Calculated properties

Formula & Space group & Functional & Bulk modulus B$_{0}$ [GPa] \\
\hline
SrGeS$_{2}$ & Pm, monoclinic & DFT (PBEsol) & 49 \\
PbTi$_{2}$SnO$_{6}$ & Amm2, orthorhombic & SevenNet-0 (machine-learned potential) & 58 \\
Ba$_{2}$ScAsO$_{6}$ & Fm-3m, cubic & SevenNet-0 (machine-learned potential) & 142 \\
Mg$_{5}$Y$_{3}$ & I4/mmm, tetragonal & DFT (PBEsol) & 43 \\
ScCu2Ga & P4/mmm & HSE06 hybrid DFT & 92 \\
CdAs2 & I4122 & DFT (PBEsol) & 45 \\
InBiS$_{2}$ & R-3m, rhombohedral & AM05 & 44 \\
Bi$_{3}$AlTe$_{6}$ & R3m, rhombohedral & DFT-LDA & 39 \\
In$_{3}$PAs$_{2}$ & Imm2, orthorhombic & GFN1-xTB (tight binding) & 58 \\
TiSiC$_{2}$ & Pmn2$_{1}$, orthorhombic & DFT (PBEsol) & 189 \\
Cd$_{3}$Hg$_{3}$SeTe$_{5}$ & Pmm2, orthorhombic & Stillinger-Weber (force field) & 44 \\
BaNi$_{2}$Si & Pmmn, orthorhombic & PET-OMat-S (machine-learned potential) & 61 \\